B3N2P (space group C222), neutral N vacancy (site 3 of 3), 24-atom cell, from the pure elements
functional: SCAN+rVV10
remark: doubtful: it includes the strain energy of another functional's geometry
E_f: 4.74 eV

CaCuSn (space group Pnma), neutral Ca interstitial, 24-atom cell
functional: r²SCAN
mean density of states in a window of roughly ±0.4 eV centred on E_F: 0.419 states/eV per atom

Sn2PtS6 (space group C2/m)
functional: rVV10
min. optical phonon freq. at Γ (imag. as negative): 63.35 cm-1

Cd6SSe3Te2 (space group #6), Bi on the Te site (site 1 of 2), substituted fraction x = 1/8
functional: r²SCAN
lattice constant a: 7.603 angstrom
b: 4.399 angstrom
length of lattice vector c: 10.88 angstrom
mean dopant–neighbour distance over the 4 closest atoms: 2.818 angstrom
lattice volume change on a per-atom basis: 0.170 %

Ru2Co3, slab model of the (001) surface, approximately 13 Å thick, {110} in cubic notation, with iridium replacing the outermost ruthenium
functional: r²SCAN
total magnetic moment per atom: 1.40 Bohr magnetons per atom

Pt10InGa5 (space group #10)
functional: GAM
E_f: -0.66 eV atom⁻¹

beta-InSe, W on the Se site, substituted fraction x = 1/16
functional: r2SCAN+rVV10
lattice constant a: 4.023 angstrom
length of lattice vector c: 16.23 angstrom
mean dopant–neighbour distance over the 3 closest atoms: 2.684 angstrom
lattice volume change on a per-atom basis: -4.277 %

Sc2PtPdGa4(010) slab (space group #38), 10.6 Å thick film
functional: r²SCAN
mean density of states in a window of roughly ±0.2 eV centred on E_F: 0.516 states/eV per atom

Ru2Co2PtAl5 (space group P4mm), neutral Co vacancy (14-fold site), 40-atom cell
functional: BEEF-vdW
remark: doubtful
net magnetic moment of the simulation cell (spin only): 0.900 Bohr magnetons
largest single-site spin moment (m_max): 0.483 Bohr magnetons

CaOCl, neutral Cl vacancy in a sheet, 24-atom cell
functional: GGA-PBEsol
remark: doubtful
IP: 6.47 eV

CuB2C8N8 (space group #12)
functional: HSE06+D3
largest single-site spin moment (m_max): 0.790 Bohr magnetons

stannite-type Cu2CdSnS4, Bi on the Cu site, substituted fraction x = 1/8
functional: rVV10
remark: doubtful: it includes the strain energy of another functional's geometry
substitution energy: 1.82 eV

Ti2NbIn(110) slab (space group #225), 11.6 Å thick film
functional: HSE06
remark: doubtful: it includes the strain energy of another functional's geometry
surface energy γ: 1.90 J/m^2

TlBr(11-20) slab (space group #194), 11.2 Å thick film
functional: sX-LDA
electron affinity (EA): 3.08 eV

1T-TaS2, Cr on the Ta site, Cr doping level: 25%
functional: rVV10
mean density of states in a window of roughly ±0.4 eV centred on E_F: 0.367 states/eV per atom
spin polarization near the Fermi level: -13.00 %
net magnetic moment of the simulation cell (spin only): 2.458 Bohr magnetons
largest single-site spin moment (m_max): 2.460 Bohr magnetons

Ca6ZrSe8 (space group #225), neutral Ca self-interstitial, supercell size: 30 atoms, reference: pure elements
functional: AM05
remark: doubtful: it includes the strain energy of another functional's geometry
E_f: -1.58 eV

Ga4TeSeS2 (space group Pm), sheet, 1 layer
functional: r2SCAN+D3(BJ)
remark: doubtful
IP: 5.54 eV

Cu6Se3SCl4 (space group #146)
functional: WC
remark: doubtful: it includes the strain energy of another functional's geometry
enthalpy of mixing ΔH_mix from the I213 end members Cu3Se2Cl2 and Cu3S2Cl2: -0.329 meV/atom

Nb3Al2C (space group P4132), Si substituting for C, 1 in 4
functional: r²SCAN
lattice constant a: 7.204 angstrom
mean dopant–neighbour distance over the 6 closest atoms: 2.441 angstrom
lattice volume change on a per-atom basis: 4.668 %

NiSn2 (space group Pnma), (010) surface, 8.0 Å film
functional: PET-OMat-S (machine-learned potential)
surface energy γ: 0.76 J/m^2

Ni2AgIn2(11-20) slab (space group #164), 8.6 Å thick film
functional: PET-OMat-S (machine-learned potential)
surface energy γ: 0.89 J/m^2

In7GaP7As (space group #6), neutral In-site vacancy (site 5 of 7), periodic cell with 32 atoms
functional: r²SCAN
average outward displacement of the defect's nearest neighbors: -0.124 angstrom
maximum host-atom displacement Δr_max: 0.381 angstrom

InGa4Al(100) slab (space group #12), 10.2 Å thick film
functional: GGA-PBEsol
workfunction: 4.16 eV

L12 UIn3, Al on the In site, substituted fraction x = 1/24
functional: PET-OMat-S (machine-learned potential)
substitution energy: 0.12 eV

V2Ni3 (space group #63)
functional: r²SCAN
cell volume per atom: 11.5 Å3/atom

YB6 (space group Pm-3m), Sn substituting for Y, 1 in 8
functional: r²SCAN
lattice constant a: 4.101 angstrom
mean dopant–neighbour distance over the 24 closest atoms: 3.025 angstrom
lattice volume change on a per-atom basis: 0.921 %

Zn2SnGeN4 (space group #7)
functional: GAM
remark: doubtful: it includes the strain energy of another functional's geometry
enthalpy of mixing ΔH_mix from the Pna21 end members ZnGeN2 and ZnSnN2: 5.604 meV/atom

Cr3Co5 (space group #65)
functional: PBEsol+SOC
total magnetic moment per atom: 0.00 Bohr magnetons per atom

MnIr2Co(100) slab (space group #119), 3.6 Å thick film
functional: PBEsol+DMFT
maximum dynamically screened moment of a d shell in the paramagnetic state: 3.968 Bohr magnetons
maximum instantaneous local moment of a d shell: 4.058 Bohr magnetons

CaLaYAg(110) slab (space group #99), 5.1 Å thick film
functional: r²SCAN
computed E_g: 0.00 eV

Sc2PAs (space group R-3m)
functional: GGA-PBEsol
cell volume per atom: 18.9 Å3/atom

InGa2B2P5 (space group R3m)
functional: PET-OMAD-S+D3(BJ) (machine-learned potential)
Hill-averaged shear modulus G_H: 52.56 GPa
modulus of elasticity (Hill average): 133.6 GPa
C11: 154.7 GPa
C12: 55.94 GPa
C13: 58.38 GPa
C33: 235.7 GPa